{"formula": "zincblende cadmium telluride", "sg": "#216", "case": "Si_Cd", "xc": "r²SCAN+rVV10", "net atomic charge of Si from Bader analysis, defect charge state +2 [e]": 0.81, "net atomic charge of Si from Bader analysis, defect charge state +1 [e]": 0.60, "net atomic charge of Si from Bader analysis, defect charge state 0 [e]": 0.50}